Computed values

Formula, Space group, Case, Method, Remark, Surface energy [J/m²], expt.
cobalt, P6/mmm, "(0001)-oriented surface, 6.4 Å slab", DFT-LDA, -, 3.42, "Co (Fm-3m): mean surface energy = 2.282 J/m² (high temperature, near melting point)"
Fe4Pt2Pd2Ni, C2/m, "(100)-oriented surface, 10.7 Å slab", PET-OMat-S (machine-learned potential), -, 1.89, -
Zr2CoGa, P21/m, "(010) surface, 5.6 Å film", vdW-DF3-opt2, doubtful: it includes the strain energy of another functional's geometry, 2.03, -
Pb2SnSTe2, P-3m1, "(11-20)-oriented surface, 6.6 Å slab", DFT-LDA, doubtful: it includes the strain energy of another functional's geometry, 0.60, -
ordered Mg0.5Zn0.5S, P3m1, "(11-20)-oriented surface, 3.9 Å slab", r²SCAN, -, 0.48, -
Sc4Pd2NiZn, R-3m, "(11-20)-oriented surface, 6.9 Å slab", optPBE-vdW, doubtful: it includes the strain energy of another functional's geometry, 1.30, -
ScZrN2, R-3m, "(11-20)-oriented surface, 8.0 Å slab", PET-OMAD-S (machine-learned potential), -, 2.96, -
Nb2Co3Cu, Ama2, "(010)-oriented surface, 12.3 Å slab", MACE-MPA-0 (machine-learned potential), -, 2.19, -
CoGe2, C2/m, "(100) surface, 3.6 Å film", PET-OMat-S (machine-learned potential), -, 0.99, -
Pd6Ga8Al, R-3, "(0001)-oriented surface, 10.3 Å slab", GGA-PBEsol, -, 1.30, -
HfTi2Ge2, P4/mbm, "(100)-oriented surface, 10.4 Å slab", r²SCAN, -, 2.27, -
MgPtPdAl, F-43m, "(110) surface, 17.4 Å film", HSE, doubtful: it includes the strain energy of another functional's geometry, 1.20, -